First-principles data

formula & case & theory & remark & formation energy of the added N (relative to N2 at 0 K, uncorrected) [eV] \\
\hline
a shorted capacitor of wurtzite Al0.67Sc0.33N (0001) between Ti-ended TiN(111) electrodes & 8 cation planes thick, ordered alloy with zigzag chains of the rarer cation, rock-salt TiN strained to fit the film, abrupt single-domain model, polarized from bottom to top, with one added N atom in the layer of cation plane 5 from the bottom, one per 55 Å², neutral cell & LDA on r²SCAN+rVV10 geometries & not checked against measurements; the electrode is strained by up to 5.6% & 1.83 \\
Pt(111)/wz-Al₀.₆₇Sc₀.₃₃N(0001)/Pt(111) heterostructure under short-circuit conditions & 8 cation planes thick, ordered alloy with zigzag chains of the rarer cation, fcc Pt strained to fit the film, abrupt single-domain model, polarized from bottom to top, with one added N atom in the bottom electrode, one per 55 Å², neutral cell & RPBE on r²SCAN+rVV10 geometries & not checked against measurements & 1.62 \\